DFT results

According to PBEsol + Boltzmann transport with a constant mean free path, B1 YAs (geometry optimized at the r²SCAN level) (remark: the same calculation in r2SCAN missed its lab check; the mean Hall coefficient's sign depends on the scattering that is assumed) has an ordinary Hall coefficient R_0 in the weak-field limit at 295 K (negative for electron-like carriers) of -8.89 ×10⁻¹⁰ m³/C.
At the PBEsol + Boltzmann transport with a constant relaxation time level, InZr2C MAX phase in #194 (geometry optimized at the r²SCAN level) (remark: the same calculation in r2SCAN missed its lab check on Hall coefficients for a constant mean free path; the mean Hall coefficient's sign depends on the scattering that is assumed; so anisotropic that a polycrystal's value can lie far from the mean) shows an ordinary low-field Hall coefficient R_H for B ∥ a at 295 K (negative for electrons) of -1.83 ×10⁻¹⁰ m³/C, a low-field ordinary Hall coeff. (295 K, B ∥ c, n-type negative) of 2.81 ×10⁻¹⁰ m³/C and an ordinary Hall coefficient R_0 in the weak-field limit at 295 K, averaged over directions (negative for electron-like carriers) of -0.285 ×10⁻¹⁰ m³/C.
At the r2SCAN with spin–orbit coupling + Boltzmann transport with a constant relaxation time level, LaB6 in #221 (geometry optimized at the r²SCAN level) (remark: the same calculation in r2SCAN missed its lab check on Hall coefficients for a constant mean free path) shows an ordinary Hall coefficient R_0 in the weak-field limit at 295 K (negative for electron-like carriers) of -3.67 ×10⁻¹⁰ m³/C.
According to r2SCAN with spin–orbit coupling + Boltzmann transport with a constant mean free path, CuTiGe in #62 (r2SCAN-optimized geometry with lattice parameters b < a < c) (remark: the same calculation in r2SCAN missed its lab check) has an ordinary low-field Hall coefficient R_H for B ∥ a at 295 K (negative for electrons) of 0.781 ×10⁻¹⁰ m³/C, an initial slope dρ_H/dB of the ordinary Hall resistivity for B ∥ b at 295 K (negative if electron-like) of 4.53 ×10⁻¹⁰ m³/C, a low-field ordinary Hall coeff. (295 K, B ∥ c, n-type negative) of 1.39 ×10⁻¹⁰ m³/C and an ordinary Hall coefficient R_0 in the weak-field limit at 295 K, averaged over directions (negative for electron-like carriers) of 2.23 ×10⁻¹⁰ m³/C.
According to HSE06 + Boltzmann transport with a constant mean free path, Bi9I2 in #11 (r2SCAN-optimized geometry with lattice parameters b < a < c) (remark: the same calculation in r2SCAN missed its lab check; without dispersion, so weakly bound layers or chains may lie too far apart; the mean Hall coefficient's sign depends on the scattering that is assumed; so anisotropic that a polycrystal's value can lie far from the mean) has an ordinary Hall coefficient R_0 in the weak-field limit at 295 K, averaged over directions (negative for electron-like carriers) of 9.52 ×10⁻¹⁰ m³/C.
According to r2SCAN with spin–orbit coupling + Boltzmann transport with a constant mean free path, Pt3Tl2 in P63/mmc (r2SCAN structure) (remark: the same calculation in r2SCAN missed its lab check; the mean Hall coefficient's sign depends on the scattering that is assumed) has an ordinary low-field Hall coefficient R_H for B ∥ a at 295 K (negative for electrons) of -28.7 ×10⁻¹⁰ m³/C, a low-field ordinary Hall coeff. (295 K, B ∥ c, n-type negative) of 34.3 ×10⁻¹⁰ m³/C and an ordinary Hall coefficient R_0 in the weak-field limit at 295 K, averaged over directions (negative for electron-like carriers) of -7.72 ×10⁻¹⁰ m³/C.
According to PBEsol + Boltzmann transport with a constant relaxation time, Pd7P3 in #148 (geometry optimized at the r²SCAN level) (remark: the same calculation in r2SCAN missed its lab check on Hall coefficients for a constant mean free path; the mean Hall coefficient's sign depends on the scattering that is assumed) has an ordinary low-field Hall coefficient R_H for B ∥ a at 295 K (negative for electrons) of -4.78 ×10⁻¹⁰ m³/C, a low-field ordinary Hall coeff. (295 K, B ∥ c, n-type negative) of -2.14 ×10⁻¹⁰ m³/C and an ordinary Hall coefficient R_0 in the weak-field limit at 295 K, averaged over directions (negative for electron-like carriers) of -3.90 ×10⁻¹⁰ m³/C.
According to LAK + Boltzmann transport with a constant relaxation time, B82-AlZr2 in #194 (geometry optimized at the r²SCAN level) (remark: the same calculation in r2SCAN missed its lab check on Hall coefficients for a constant mean free path; a component's sign depends on the scattering that is assumed) has an ordinary low-field Hall coefficient R_H for B ∥ a at 295 K (negative for electrons) of 0.629 ×10⁻¹⁰ m³/C, a low-field ordinary Hall coeff. (295 K, B ∥ c, n-type negative) of 4.03 ×10⁻¹⁰ m³/C and an ordinary Hall coefficient R_0 in the weak-field limit at 295 K, averaged over directions (negative for electron-like carriers) of 1.76 ×10⁻¹⁰ m³/C.